First-principles data

DFT (r2SCAN) predicts that SrPd3CuB (space group P6/mmm) has a states at the Fermi level of 0.23 per eV per atom.